Computed values

PBEsol run on Nb4AlC3 MAX phase, 2 GPa finished: ΔV/V0 = -0.851 %
PBE run on wurtzite BeS in P63mc, at 20 GPa finished: ΔV/V0 = -14.69 %
PBE run on YLuGa2O6 in #121, 7.5 GPa finished: ΔV/V0 = -3.908 %
r2SCAN run on Ga4Cl7 in #166, 4 GPa finished: ΔV/V0 = -15.43 %
PBE run on LiScF4 in #166, 1.5 GPa finished: ΔV/V0 = -2.340 %
r2SCAN run on Ba2CuSe3 in #174, 3 GPa finished: ΔV/V0 = -9.194 %
LDA run on LaY in #187, 2 GPa finished: ΔV/V0 = -4.770 %
PBEsol run on CaY2CrO6 in #148, 4 GPa finished: ΔV/V0 = -3.184 %
LDA run on SnSi3O8 in #160, 7.5 GPa finished: ΔV/V0 = -5.253 %
rev-vdW-DF2 run on Sn2Si3C4Ge in #160, 1.5 GPa finished: ΔV/V0 = -1.655 %
r2SCAN run on Ti2Mo2CN in #119, 12 GPa finished: ΔV/V0 = -5.883 %
r²SCAN+D3(BJ) run on GaBNAs in #187, 0.5 GPa finished: ΔV/V0 = -2.521 %
PBEsol run on AgGaOS in #156, 7.5 GPa finished: ΔV/V0 = -7.419 %
r2SCAN run on Pb2Sn2Se3S in #139, 1 GPa finished: ΔV/V0 = -1.783 %
PBE run on CdS in #186, 1.5 GPa finished: ΔV/V0 = -2.610 %
PBEsol run on LiVSe2 in #166, 2 GPa finished: ΔV/V0 = -3.267 %